{"compound": "TiPt4Al", "space_group": "Cmmm", "method": "MACE-MPA-0 (machine-learned potential)", "heat of formation [eV per atom]": -0.84}
{"compound": "Sr4SSe3", "space_group": "R-3m", "method": "PET-MAD-S 1.6 (machine-learned potential)", "remark": "without LO-TO splitting", "highest-frequency Γ mode without LO–TO splitting [cm⁻¹]": 251}
{"compound": "orthorhombic BiCLaNi₂", "space_group": "Cmcm", "method": "MACE-MPA-0 (machine-learned potential)", "compression modulus [GPa]": 73}
{"compound": "tetragonal InTi₃", "space_group": "I4/mmm", "system": "+1% [001] uniaxial strain", "method": "DFT (PBEsol)", "calculated bandgap energy [eV]": 0.00}
{"compound": "tetragonal Al₅PSb₄", "space_group": "I4̄", "system": "+2.4% (001) biaxial strain", "method": "DFT (r2SCAN)", "energy relative to the unstrained structure [meV per atom]": 9.093, "average in-plane stress (tensile positive) [GPa]": 2.154}
{"compound": "rhombohedral Al₃As₆Ga₄P", "space_group": "R3m", "system": "+1.5% [0001] uniaxial strain", "method": "hybrid DFT (HSE06)", "calculated Eg (direct) [eV]": 1.705, "energy relative to the unstrained structure [meV per atom]": 2.225, "uniaxial stress (tension positive) [GPa]": 2.103}
{"compound": "BaPt4Cd", "space_group": "F-43m", "method": "PET-OMat-S (machine-learned potential)", "minimum optical phonon frequency ω_min at the Γ point (imaginary modes negative) [cm⁻¹]": 57.36}
{"compound": "AgNi7", "space_group": "P4/mmm", "system": "on the lattice of AgCu7", "method": "DFT (LDA)", "density of states within about 0.2 eV of the Fermi energy [states/eV per atom]": 1.741, "spin polarisation near the Fermi level [%]": -75.95, "max. atomic spin moment ms [Bohr magnetons]": 0.617}
{"compound": "CdHgZn2Te4", "space_group": "Cm", "method": "hybrid DFT (HSE06)", "mean interatomic distance between tellurium and its 4 nearest neighbouring atoms [Å]": 2.754}
{"compound": "cubic CoFeMoPb", "space_group": "F4̄3m", "system": "in the CrFeCoPb lattice", "method": "r2SCAN-L", "density of states within about 0.2 eV of the Fermi energy [states/eV per atom]": 0.736, "mean magnitude of the group velocity on the Fermi surface [10⁵ m/s]": 2.070, "spin polarisation near the Fermi level [%]": 94.85, "max. atomic spin moment ms [Bohr magnetons]": 1.302}
{"compound": "HgTeS2", "space_group": "C2/m", "method": "AFQMC", "E_coh per atom [eV per atom]": 2.336}
{"compound": "cubic Co₇Ti", "space_group": "Fm3̄m", "method": "r2SCAN+rVV10", "remark": "doubtful", "heat of formation [eV per atom]": -0.08}
{"compound": "tetragonal Al₃Mn₂Ni", "space_group": "P4/mmm", "method": "hybrid DFT (HSE06)", "density of states within about 0.2 eV of the Fermi energy [states/eV per atom]": 0.278, "spin polarisation near the Fermi level [%]": -33.52, "max. atomic spin moment ms [Bohr magnetons]": 4.054}
{"compound": "cubic CoCrSiTi", "space_group": "F4̄3m", "system": "in the CrMnCoSi lattice", "method": "DFT (r2SCAN)", "remark": "doubtful: a control may not isolate what it is meant to, or may not be quite as described", "magnetic moment [μB per atom]": 0.25}
{"compound": "orthorhombic Al₄AsSb₃", "space_group": "Amm2", "method": "DFT (PBEsol)", "compression modulus [GPa]": 57}
{"compound": "trigonal HfN₆TiZr₄", "space_group": "P3m1", "method": "r2SCAN-L", "remark": "doubtful: it includes the strain energy of another functional's geometry", "heat of formation [eV per atom]": -1.86}
{"compound": "cubic LiMgPPt", "space_group": "F4̄3m", "method": "rev-vdW-DF2", "remark": "without LO-TO splitting", "highest-frequency Γ mode without LO–TO splitting [cm⁻¹]": 356}
{"compound": "tetragonal HgRb₂Se₄Si", "space_group": "I4̄2m", "method": "HISS", "cell volume per atom [Å3/atom]": 29.6}
{"compound": "orthorhombic Cd₂SeTe", "space_group": "Pmmn", "method": "DFT (LDA)", "density of states within about 0.2 eV of the Fermi energy [states/eV per atom]": 0.134}
{"compound": "trigonal AlO₃Sn", "space_group": "P3̄1m", "method": "LAK", "me* [mₑ]": 0.37}
{"compound": "orthorhombic Ba₂IrO₃", "space_group": "Immm", "method": "DFT (PBEsol)", "minimum optical phonon frequency ω_min at the Γ point (imaginary modes negative) [cm⁻¹]": 83.10}
{"compound": "Cs2SeCl4Br2", "space_group": "I4/mmm", "method": "DFT (LDA)", "me* [mₑ]": 0.54}
{"compound": "HfSi2", "space_group": "P6422", "system": "on the lattice of TaSi2", "method": "hybrid DFT (HSE06)", "density of states within about 0.2 eV of the Fermi energy [states/eV per atom]": 0.272}
{"compound": "hexagonal Al₃La₃PdSi₂", "space_group": "P6̄2m", "method": "PBEsol+DMFT", "largest long-lived d-shell local moment in the paramagnetic state [Bohr magnetons]": 0.010, "largest unscreened (instantaneous) d-shell local moment [Bohr magnetons]": 0.768, "quasiparticle mass enhancement": 1.004}